Ge3SnSi2N8 in Pm by DFT-PBEsol => static dielectric constant κ 11.0
NiCuO4 in Imma, (110) slab, film 4.0 angstroms in thickness by CHGNet 0.3.0 (machine-learned potential) => surface energy γ 0.53 J/m^2